| compound | system | theory | longest Ru-C bond length in the adsorbate [Å] | longest C-O bond length in the adsorbate [Å] |
|---|---|---|---|---|
| Ru(CH3NC(CH3)NCH2)(Me-amd)(CO)2 adsorbed on Ru(10-11) | Me-amd: N,N'-dimethylacetamidinate | rev-vdW-DF2 | 1.97 | 1.24 |